DFT results

Within PBE, As substituting for Se (site 2 of 2) in a sheet of Al6Te2SSe3 (1 in 9) (remark: doubtful) is found to have an ionisation energy of 5.3 eV.
Within PET-OMat-S (machine-learned potential), hexagonal ordered Zr0.25Ti0.75B2 (P6/mmm, #191) is found to have a Voigt–Reuss–Hill shear modulus of 232.9 GPa, a Young's modulus E in the Hill approximation of 529.3 GPa, a C11 of 597.5 GPa, a C12 of 64.49 GPa, a C13 of 117.0 GPa and a C33 of 409.2 GPa.